First-principles data

formula & case & method & remark & mean interatomic distance of the C-Mo bonds to the surface [Å] & mean net Bader charge of the largest adsorbed fragment per molecule [e] & difference in cell dipole moment, inhibited minus uninhibited surface (positive if its positive end points outward) [e Å] \\
\hline
pristine Mo(110) & inhibitor layer of benzenethiol (bound by PhSH → C6H5* + S* + ½ H2), 1.54 nm² slab cell, inhibitor loading 0.7 molecules/nm² & r2SCAN+rVV10 & the first product reacted further; this form may be reached only by further steps & 2.32 & -1.49 & 0.38 \\